cesium hexafluororhenate(IV) in P-3m1
functional: DFT (LDA)
largest spin moment on one atom: 2.283 μB

Ba3SnHf2O9 in P4/mmm, at 1.5 GPa
functional: DFT-PBEsol
remark: doubtful: two programs disagree under PBEsol
hole mass (harmonic mean over directions): 1.208 m_e

CIN in Pmmn
functional: rVV10
calculated band gap: 3.57 eV

CClAs in I4mm, at 1.5 GPa
functional: MS2
mean electron mass: 0.91 m_e

La4AsPTe2 in Pmm2, -2% biaxial strain in the (001) plane
functional: optB88-vdW
calculated band gap: 0.00 eV

Hf7TiC2N2 in Pmm2
functional: SCAN
density of states within about 0.4 eV of the Fermi level: 0.473 states/eV per atom

Zn3GeS4 in Pmm2
functional: hybrid DFT (HSE06)
volume: 21.8 Å³/atom

TaVIr10 in Imm2
functional: DFT-PBEsol
energy of formation: -0.32 eV/atom

Ta3Mo4 in I4mm
functional: DFT (LDA)
remark: doubtful: it includes the strain energy of another functional's geometry
energy of formation: -0.13 eV/atom

Cd4SnS3Se2 in I4/mmm, at 1 GPa
functional: WC
calculated band gap: 0.00 eV

AgAuNiSb in P3m1
functional: RPA@r2SCAN
remark: doubtful: it includes the strain energy of another functional's geometry
energy of formation: 0.23 eV/atom

Pt6NiBi in P4/mmm
functional: OFR2
energy of formation: -0.01 eV/atom

Fr3CsBrCl3 in Amm2
functional: mBEEF
onset of strong absorption (10 per μm): 5.945 eV
reflectance at 589 nm: 5.330 %
refractive index at 589 nm: 1.600
extinction coefficient at 589 nm: 0.000
refractive index at 193 nm: 1.947
extinction coefficient at 193 nm: 0.245

ScMnNi4 in F-43m
functional: AM05
remark: doubtful: it includes the strain energy of another functional's geometry
energy of formation: -0.26 eV/atom

PtBi2SnO6 in R3
functional: DFT (LDA)
energy of formation: -1.32 eV/atom

ZrSn2S4Se2 in C2/m
functional: r2SCAN+D3(BJ)
volume: 24.1 Å³/atom

V2W4C3N3 in P3m1, on the lattice of Nb2W4C3N3
functional: PBEsol+DMFT
largest lasting moment of a d shell in the paramagnet: 0.155 μB
largest instantaneous moment of a d shell: 1.781 μB
mass enhancement of the quasiparticles: 1.111

Zr3SiN in Cmcm
functional: DFT-PBEsol
volume: 16.2 Å³/atom

AgCuZnSiS4 in I-4
functional: PET-OMAD-S+D3(BJ) (machine-learned potential)
lowest optical phonon at the zone centre (negative if imaginary): 59.81 cm⁻¹

Ru3Cu2Co2 in C2/m
functional: MACE-MPA-0 (machine-learned potential)
bulk modulus: 214 GPa

K2Mg2SbBi in Pmma
functional: DFT-PBEsol
energy relative to the P4mm order: -0.194 meV/atom

Ag2CuSn2 in I4/mmm
functional: DFT (r2SCAN)
volume: 20.0 Å³/atom

Tl2MnSiTe4 in I-42m
functional: DFT-PBEsol
transverse speed of sound in a polycrystal: 1.357 km/s
elastic Debye temperature: 146.3 K

YInAl2O6 in Cm
functional: DFT (r2SCAN)
energy of formation: -2.91 eV/atom

AlB3N2P2 in Pmm2
functional: RPA@r2SCAN
remark: doubtful: it includes the strain energy of another functional's geometry
energy of formation: -0.31 eV/atom

Cs2MnF2Cl4 in I4/mmm
functional: DD-RSH-CAM
net moment: 0.33 μB/atom

Mo3Co3Cu in R3m, at 12 GPa
functional: PBEsol+DMFT
largest lasting moment of a d shell in the paramagnet: 0.369 μB
largest instantaneous moment of a d shell: 1.744 μB
mass enhancement of the quasiparticles: 1.490

MnPdSeS3 in Cm, +1.6% uniaxial strain along [010]
functional: hybrid DFT (HSE06)
net moment: 0.50 μB/atom

Au3In in Pmmn, +2.25% biaxial strain in the (001) plane
functional: hybrid DFT (HSE06)
density of states within about 0.2 eV of the Fermi level: 0.271 states/eV per atom

diphosphorus trioxide in Cmc21
functional: DFT-PBEsol
energy of formation: -1.58 eV/atom
observed: P4O6 (P21/m): formation enthalpy = -1640.1 kJ/mol (derived using P4O10 formation enthalpy of -2983.1 kJ/mol)

ScPd6Te in P4/mmm
functional: optB88-vdW
density of states within about 0.2 eV of the Fermi level: 0.656 states/eV per atom

VAu in P21/m
functional: DFT-PBEsol
lowest optical phonon at the zone centre (negative if imaginary): 37.02 cm⁻¹